Computed values

PW6B95-D3(BJ)//ωB97X-D3(BJ) run on the reactant complex of the gas-phase abstraction Ti(CH3CH(CH3)O)4 + CH3 → Ti(CH3CH(CH3)O)3(CH3C(CH3)O) + CH4, doublet (remark: not checked against measurements) finished: enthalpy at 298 K relative to the separated reactants = -6.6 kJ/mol
ωB97M-V//ωB97X-D3(BJ) run on intermediate of the gas-phase oxidative addition TaHCp2 + SiH4 → TaH2(SiH3)Cp2, triplet, with both the old and the new bonds (remark: not checked against measurements; strong spin-orbit coupling is left out) finished: enthalpy at 298 K relative to the separated reactants = 76.9 kJ/mol
PW6B95-D3(BJ)//ωB97X-D3(BJ) run on the product complex of the gas-phase ligand exchange Ir(acac)(cod) + Al(CH3)3 → Ir(CH3)(cod) + Al(acac)(CH3)2, singlet; acac: acetylacetonate, cod: 1,5-cyclooctadiene (remark: not checked against measurements) finished: enthalpy at 298 K relative to the separated reactants = -201.9 kJ/mol
PBE0-D3(BJ)//ωB97X-D3(BJ) run on product complex of the gas-phase ligand exchange SiH2(CH3)(N(CH3)2) + Al(CH3)3 → SiH(CH3)2(N(CH3)2) + AlH(CH3)2, singlet (remark: not checked against measurements) finished: enthalpy at 298 K relative to the separated reactants = -110.8 kJ/mol
r2SCAN-D4//ωB97X-D3(BJ) run on the reactant complex of the gas-phase abstraction Rh(MeCp)(chd) + O → Rh(cyclo[CH2CHCHCHCHCH])(MeCp) + OH, triplet; chd: 1,3-cyclohexadiene (remark: not checked against measurements) finished: enthalpy at 298 K relative to the separated reactants = -227.6 kJ/mol
ωB97M-V//ωB97X-D3(BJ) run on reactant complex of the gas-phase reaction MoCp2 + Si(NH2)(OSiH3)3 → MoH(NHSi(OSiH3)3)Cp2, triplet; second reactant: a molecular model of an amino group on oxide; surface modeled: silicon oxynitride (remark: not checked against measurements) finished: enthalpy at 298 K relative to the separated reactants = -31.2 kJ/mol
r2SCAN-D4//ωB97X-D3(BJ) run on reactant complex (RC) for the ligand-exchange reaction TiH2Cl2 + AlH3 → TiH3Cl + AlH2Cl in the gas phase, singlet (remark: not checked against measurements) finished: enthalpy at 298 K relative to the separated reactants = -168.3 kJ/mol
PBE0-D3(BJ)//ωB97X-D3(BJ) run on intermediate of the gas-phase ligand exchange Hf(N(CH3)2)4 + AlH(CH3)2 → HfH(N(CH3)2)3 + Al(N(CH3)2)(CH3)2, singlet, with both the old and the new bonds (remark: not checked against measurements) finished: enthalpy at 298 K relative to the separated reactants = -160.3 kJ/mol
ωB97M-V//ωB97X-D3(BJ) run on intermediate along the protonolysis pathway PtF6(g) + CH3CH2OH(g) → Pt(CH3CH2O)F5(g) + HF(g), triplet, whose only reacting bonds are the old Pt-F and the new H-F (remark: not checked against measurements; strong spin-orbit coupling is left out) finished: enthalpy at 298 K relative to the separated reactants = -74.3 kJ/mol
r2SCAN-D4//ωB97X-D3(BJ) run on reactant complex of the gas-phase protolysis Pt(MeCp)(CH3)2Cl + HCl → Pt(MeCp)(CH3)Cl2 + CH4, singlet (remark: not checked against measurements) finished: enthalpy at 298 K relative to the separated reactants = -35.5 kJ/mol
PBE0-D3(BJ)//ωB97X-D3(BJ) run on pre-reaction complex of the gas-phase protolysis Nb(CH3O)F4 + CH3OH → Nb(CH3O)2F3 + HF, singlet (remark: not checked against measurements) finished: enthalpy at 298 K relative to the separated reactants = -82.6 kJ/mol
r2SCAN-D4//ωB97X-D3(BJ) run on the product complex of the gas-phase ligand exchange HfF4 + SiH2I2 → HfF3I + SiH2FI, singlet (remark: not checked against measurements) finished: enthalpy at 298 K relative to the separated reactants = -49.2 kJ/mol